We ran r2SCAN meta-GGA on the (10-11) surface of KCu3Te3 (R-3) and found that its WF is 4.65 eV.
We ran r2SCAN meta-GGA on niobium tin carbide MAX phase (10-10) and found that its WF is 3.72 eV.
We ran r2SCAN+rVV10 on the (001) facet of orthorhombic mercury indium telluride (Hg2In5Te2) (Cmce) and found that its WF is 3.94 eV.
When the (102) surface of LiZn3Ga (P21/m) is calculated with r2SCAN meta-GGA, the WF is 4.00 eV.